Calculated properties

formula & case & method & remark & core-level C 1s binding-energy shift (relative to C bonded to 3 H and N in gaseous Zr(NMe2)4) [eV] \\
\hline
amorphous SiO2 with 4.1 OH per nm² & C atom (in C8H26N4Zr; bonded to 3 H and N; one of 8 alike) of reacted Zr(NMe2)4 (turned into C8H26N4Zr (with H2 from the slab, on O)), coverage 0.69 per nm² & PBEsol ΔSCF on r²SCAN+rVV10 geometries & not checked against measurements; one small patch, and a learned potential made the glass; the surface is metastable, as it has a lower form; other products may be lower & 0.40 \\